DFT results

| Compound | Symmetry | Case | Functional | Remark | Result |
|---|---|---|---|---|---|
| alpha-quartz SiO2 | P3221 | Ge on Si's site next to interstitial Li, in its lowest form at each charge | DFT-r2SCAN | not checked against measurements | transition level above valence band (+1/-1) 4.39 eV; pressure coefficient of the transition level's height above the valence band (+1/-1) 94 meV/GPa; pressure coefficient of the transition level's depth below the conduction band (+1/-1) -1 meV/GPa |
| monoclinic hafnium oxide | - | W-on-Hf substitution paired with a missing Hf atom, total magnetic moment 0 μB for q = -2 and 1 μB for q = -3 | DFT-r2SCAN | this method missed its lab check | transition level above valence band (-2/-3) 3.31 eV; transition level below conduction band (-2/-3) 1.28 eV |